[GGA-PBEsol] FeCo2Ni4 (space group R-3m), (11-20) surface, 6.1 Å film: magnetic moment = 1.31 μB per atom
[GGA-PBEsol] ordered FeSe0.5Te0.5(1 0 0) (space group Pmmn, no. 59), 7.8-Å-thick slab (remark: doubtful): magnetic moment = 0.61 μB per atom
[GGA-PBEsol] Fe3Co2(0001) (space group R-3m, no. 166), 12.3-Å-thick slab: magnetic moment = 2.29 μB per atom
[r2SCAN+rVV10] ordered TiCl1.5Br1.5 (space group R3, no. 146), 2D sheet, 1L: magnetic moment = 0.25 μB per atom
[rev-vdW-DF2] MnTiI6 (space group R3, no. 146), 2D sheet, 1L: magnetic moment = 0.62 μB per atom
[r2SCAN+rVV10] Pr2TiAlO6 (space group R-3) (remark: doubtful: the cell isn't fully relaxed): magnetic moment = 0.50 μB per atom
[GGA-PBE] hexagonal gadolinium chloride(0001), 8.1-Å-thick slab: magnetic moment = 1.75 μB per atom
[GGA-PBEsol] ThCo2Sn2(1 0 0) (space group P4/nmm, no. 129), 4.4-Å-thick slab: magnetic moment = 0.03 μB per atom
[optB88-vdW] NiCu (space group P-6m2), (11-20) surface, 8.6 Å film (remark: doubtful): magnetic moment = 0.12 μB per atom
[GGA-PBE] rutile manganese dioxide(1 0 0), 6.7-Å-thick slab (remark: not the ground state): magnetic moment = 1.00 μB per atom
[GGA-PBEsol] fcc cobalt(1 1 1), 6.0-Å-thick slab: magnetic moment = 1.65 μB per atom
[LDA] MnNiAlSi (space group F-43m, no. 216): magnetic moment = 0.05 μB per atom
[r²SCAN] MgFeF4, slab cut parallel to the (100) plane, t_film ≈ 10 Å, surface ∥ parent {110}_tet, Cl replacing the outermost F: magnetic moment = 0.67 μB per atom
[AM05] D019 WCo3 (space group P63/mmc, no. 194): magnetic moment = 0.06 μB per atom
[LDA] Co2Ni3(0 0 1) (space group Immm, no. 71), 12.2-Å-thick slab: magnetic moment = 1.05 μB per atom
[PBE+U] ScFeCl6, 2D sheet: magnetic moment = 0.62 μB per atom